First-principles data

Crystal  Space group  System  Theory  Remark  Result
HfCl4 adsorbed on Mo(110), with half a layer of O in threefold hollows (2×1)  -  coverage 0.89 per nm², intact  rev-vdW-DF2  at best metastable, as a reacted form is lower in r2SCAN+rVV10  shortest Hf-O bond length between adsorbate and surface 2.17 angstrom
Pt  Fm-3m  in shear on (001) along [110], other stresses relaxed  r²SCAN  a lower, probably false magnetic state was set aside  change in volume when sheared to 1.4% strain 0.0 %; change in volume when sheared to 3.5% strain 0.1 %